Calculated properties

According to r2SCAN+rVV10 on a learned potential's paths, zinc hopping between interstitial positions in ZnBa2Sb2 (Ibam) (ion charge: 2, path: the easiest) has a diffusion energy barrier of 0.83 eV.